DFT results

* Cu adatom on Mg(0001): PBEsol (remark: the same calculation in r2SCAN+rVV10 missed its lab check on barriers) hopping barrier along the easiest diffusion direction 0.010 eV
* a single Au adatom on Cu(111): RPBE (remark: the same calculation in r2SCAN+rVV10 missed its lab check on barriers) hopping barrier along the easiest diffusion direction 0.061 eV
* single Mo adatom on Ru(0001) with Si in a quarter of its top layer: r2SCAN+rVV10 (remark: not checked against measurements; the slab's magnetism may be an artefact; the added element's arrangement is assumed) hopping barrier along the easiest diffusion direction 0.579 eV
* a single Si adatom on Mo(110): r2SCAN+rVV10 (remark: this method missed its lab check on barriers) hopping barrier along the easiest diffusion direction 0.776 eV
* a single Ti adatom on bare Si(100), with buckled dimers (p(2×2)): PBEsol (remark: the same calculation in r2SCAN+rVV10 missed its lab check on barriers; assumes that the spin changes freely along the path) hopping barrier along the easiest diffusion direction 1.808 eV
* a single Ru adatom on Rh(111) with a quarter monolayer of C: RPBE (remark: not checked against measurements; the adatom is metastable, as it's lower once it enters or rearranges the surface; the added element's arrangement is assumed) hopping barrier along the easiest diffusion direction 1.768 eV
* a single F adatom on Co(0001): r2SCAN+rVV10 (remark: this method missed its lab check on barriers) hopping barrier along the easiest diffusion direction 0.290 eV
* single W adatom on Nb(1 ML, pseudomorphic)/Ta(110): r2SCAN+rVV10 (remark: not checked against measurements; the added element's arrangement is assumed) hopping barrier along the easiest diffusion direction 0.570 eV
* isolated Si adatom on the bare GaN(10-10) surface: rev-vdW-DF2 (remark: the same calculation in r2SCAN+rVV10 missed its lab check on barriers; the adatom is metastable, as it's lower once it enters or rearranges the surface) hopping barrier along the easiest diffusion direction 0.412 eV, hopping diffusion barrier E_hop along the next-easiest direction after the easiest 2.085 eV
* a single Ni adatom on Ni(100): RPBE (remark: the same calculation in r2SCAN+rVV10 missed its lab check on barriers) hopping barrier along the easiest diffusion direction 0.703 eV, barrier for replacement of a surface-layer atom by the adatom (exchange process) 1.044 eV
* Pt adatom on Ag(111): PBEsol (remark: the same calculation in r2SCAN+rVV10 missed its lab check on barriers) hopping barrier along the easiest diffusion direction 0.059 eV
* single Mo adatom on W(110) with Zr in a quarter of its top layer: PBEsol (remark: not checked against measurements; the added element's arrangement is assumed) hopping barrier along the easiest diffusion direction 2.160 eV